Simulation summary

* CdAs2 [I4122], In substituting for As, 1 in 16: PBEsol ΔE_sub 1.49 eV
* TaRuRhNi [No. 47], silver on the ruthenium site, 1 in 8: PBEsol ΔE_sub 0.69 eV
* Ca2B2SiO7 [No. 113], chlorine on the oxygen site (next to 2 B), 1 in 28: PBEsol ΔE_sub 8.31 eV
* rocksaline MgMoN2, strontium on the magnesium site, 1 in 8: PBEsol ΔE_sub 2.26 eV
* Nb4InGaB2 [No. 187], mercury on the gallium site, 1 in 4: r²SCAN ΔE_sub 1.12 eV
* Zr4InN2 [No. 63], zinc on the indium site, 1 in 4: r2SCAN+D3(BJ)-ATM (remark: doubtful: it includes the strain energy of another functional's geometry) ΔE_sub -0.22 eV
* Ca4AuAg2 [No. 166], platinum on the silver site, 1 in 8: PET-OMat-S (machine-learned potential) ΔE_sub -1.52 eV
* TiSi2C3 [No. 8], gallium on the silicon site (site 1 of 4), 1 in 16: HSE06 (remark: doubtful: it includes the strain energy of another functional's geometry) ΔE_sub 2.59 eV
* InGa7Te3Se5 [P3m1], S substituting for Se (site 3 of 5), 1 in 15: r2SCAN+D3(BJ) ΔE_sub -0.13 eV
* Hf2PdAg3 [P4mm], Pt substituting for Pd, 1 in 4: PBEsol ΔE_sub -0.60 eV
* Heusler FeCo2Ga, antimony on the cobalt site, 1 in 16: BEEF-vdW (remark: doubtful: it includes the strain energy of another functional's geometry) ΔE_sub 2.87 eV
* La4Ti3O12 [No. 148], gold on the titanium site (site 1 of 2), 1 in 6: r²SCAN ΔE_sub 11.27 eV
* Ba2PtZn2 [C2/m], Pd substituting for Pt, 1 in 6: PBEsol ΔE_sub 0.44 eV
* BaZrO3 [I4/mcm], Sr substituting for Ba, 1 in 8: r2SCAN+D3(BJ) ΔE_sub 0.24 eV
* Ga3AlSb4 [Pm], Ni substituting for Al, 1 in 4: PBEsol (remark: doubtful) ΔE_sub 1.12 eV
* Ba2BiTaO6 [No. 148], iridium on the bismuth site, 1 in 4: HSE06 ΔE_sub 1.66 eV
* Y2TeSe [R3m], Cl substituting for Se, 1 in 7: LDA (remark: doubtful: it includes the strain energy of another functional's geometry) ΔE_sub 1.14 eV
* Ca2Rh4NiB4 [No. 69], copper on the rhodium site (site 1 of 2), 1 in 12: r2SCAN+rVV10 (remark: doubtful: it includes the strain energy of another functional's geometry) ΔE_sub 1.67 eV
* CdInSbSe [No. 160], zinc on the cadmium site, 1 in 7: HSE06 (remark: doubtful: it includes the strain energy of another functional's geometry) ΔE_sub 0.11 eV
* CaSi2 [I41/amd], Hf substituting for Ca, 1 in 10: PBEsol ΔE_sub 0.97 eV
* AuAg2 [No. 71], cadmium on the gold site, 1 in 9: r2SCAN+SOC (remark: doubtful: it includes the strain energy of another functional's geometry) ΔE_sub 0.02 eV
* orthorhombic zinc germanium nitride [No. 33], gold on the zinc site, 1 in 8: MACE-MPA-0 (machine-learned potential) ΔE_sub 3.48 eV
* MgScZr2C [No. 123], manganese on the magnesium site, 1 in 8: r²SCAN ΔE_sub 0.26 eV
* Fe3Ni [No. 139], copper on the iron site (site 1 of 2), 1 in 27: SevenNet-0 (machine-learned potential) ΔE_sub 0.50 eV
* moncheite (platinum ditelluride), ruthenium on the platinum site, 1 in 9: PET-OMAD-S (machine-learned potential) ΔE_sub 0.69 eV
* Mg2LaZn3 [No. 191], nickel on the zinc site, 1 in 18: PBEsol (remark: doubtful) ΔE_sub 0.23 eV
* S [P32], Mg substituting for S (site 1 of 2), 1 in 27: PET-OMat-S+D3(BJ) (machine-learned potential) ΔE_sub -1.06 eV
* CaTiNbIr2 [No. 119], scandium on the calcium site, 1 in 5: PET-OMAD-S (machine-learned potential) ΔE_sub 0.08 eV
* γ′-TaCo3, hafnium on the tantalum site, 1 in 8: LDA (remark: doubtful: it includes the strain energy of another functional's geometry) ΔE_sub 0.12 eV
* Sc10Sn3Sb3 [No. 157], indium on the antimony site, 1 in 9: PBEsol ΔE_sub 1.33 eV
* ordered In0.25Al0.75N [No. 4], carbon on the nitrogen site (site 1 of 4), 1 in 16: PBEsol ΔE_sub 4.74 eV
* Cd3Zn4S3Te4 [No. 160], selenium on the sulfur site (site 2 of 3), 1 in 9: r2SCAN+D3(BJ)-ATM (remark: doubtful: it includes the strain energy of another functional's geometry) ΔE_sub 0.19 eV